Computed values

the aqueous cleavage of the Si-O bond of SiF-O at a corner of the prism Si6O9, on the edge between its two triangles, whose other corners bear H (a cluster model of SiO2) by water, 3 further explicit waters, in pure water, associative path
functional: LC-ωPBE-D3(BJ)/SMD//B3LYP-D4
remark: this method missed its lab check
largest free energy barrier at 25 °C measured from the reactants or any preceding minimum: 59.8 kJ/mol
log10 of the reaction rate per bond in 1/s from the Eyring equation for pure water at 25 °C: 2.3

Ti–O bond cleavage in Ti(OH)3-OTi(OH)3 (a cluster model of TiO2) by HF in aqueous solution, 1 further explicit water, etchant at 1 mol/L, an alternative to the lowest path found, a path on which the metal first binds the new group
functional: LC-ωPBE-D3(BJ)/SMD//B3LYP-D4
remark: this method missed its lab check; the metal has fewer neighbors than in many solids, so may react far more easily than its film; the metal may hold too few waters; ωB97M-V's barriers on metals are below measured ones; forms with a further bridge, which can be much lower, were left out
largest free energy barrier at 25 °C measured from the reactants or any preceding minimum: 52.4 kJ/mol

HF2⁻-mediated aqueous cleavage, with NH4⁺, of the Si-Si bond of SiF-Si at a cage corner, in a ten-atom silicon cluster model capped with H mimicking a (111) face, associative reaction path, 1 M etchant as a preformed complex, 3 added explicit waters
functional: ωB97M-V/SMD//B3LYP-D4
remark: this method missed its lab check
largest free energy barrier at 25 °C measured from the reactants or any preceding minimum: 84.8 kJ/mol
log10 of the Eyring rate constant per bond (s⁻¹) at 25 °C and 1 M preassociated etchant: -2.1

aqueous SiF3-OSi(OH)F2 + HF2⁻ reaction (Si–O cleavage, SiO2 cluster model), 3 additional explicit water molecules, 1 M etchant, associative mechanism
functional: ωB97M-V/C-PCM//B3LYP-D4
remark: this method missed its lab check
Gibbs energy of activation at 25 °C taken as the largest increase from the reactants or any preceding minimum on or off the reaction path: 28.2 kJ/mol
per-bond log10 TST rate (rate in s⁻¹) for 1 M etchant at T = 25 °C: 7.9